- product complex of the gas-phase ligand exchange Ir(acac)(CO)2 + BCl3 → IrCl(CO)2 + BCl2OC(CH3)(CHC(CH3)(O)), singlet; acac: acetylacetonate: PBE0-D3(BJ)//ωB97X-D3(BJ) (remark: not checked against measurements) enthalpy at 298 K relative to the separated reactants -131.6 kJ/mol
- Ru (0001), bare, reaction MoCl5 → MoCl4* + Cl* at a full inhibitor layer of butanal (bound by butanal → C4H7O* + ½ H2; 3.8 per nm²), supercell area 1.57 nm², p$_{gas}$ = 10 Pa: transition-state theory on r²SCAN+rVV10 (remark: not checked against measurements; a higher saddle may lie on the way; from a constrained structure, not a true saddle; the adsorbed precursor is ionized, so this holds only at about one per cell; the inhibitors move aside, over an unknown barrier; the product can fall back, so it assumes a further step that takes 1 s; the top may be a constrained point on the way into the layer; with estimated vibrations) log10 of the net rate per site in s⁻¹, ignoring competing reactions (250 °C) 4.1, log10 of the net rate per site in s⁻¹, ignoring competing reactions (400 °C) 3.3, log10 of the net rate per site in s⁻¹, ignoring competing reactions (550 °C) 0.2
- hydroxylated monoclinic ZrO2(-111), with 4.5 bridging OH per nm², C atom (in C3H7Cl2Si; bonded to 2 H and 2 C) of reacted Si(nPr)Cl3 (split into C3H7Cl2Si (on O and Zr) and Cl (on Zr)), coverage 0.75 per nm²: HSE06 ΔSCF on r²SCAN+rVV10 geometries (remark: its lab check passed, but had no case like this; other products may be lower) core-level C 1s binding energy (from the vacuum level of the adsorbate-free surface, calibrated to one measured line) 289.19 eV
- α-quartz silica [P3$_{2}$21, No. 154], complex formed by silicon-site boron and silicon-site boron (B$_\text{Si}$–B$_\text{Si}$), charge -1, spin 1/2, about C1 symmetry, nucleus: O with 1 B at 1.43 Å and 1 Si at 1.59 Å, 2.39 Å from the atom with the most spin: DD-PBE0 on HSE06 geometries isotropic ¹⁷O hyperfine coupling a -8.53 MHz, axial ¹⁷O hyperfine coupling b (A∥ = a + 2b) -7.98 MHz, quadrupole coupling eQVzz/h of ¹⁷O -6.70 MHz, net spin on the atom (in its Voronoi cell) 0.040 electrons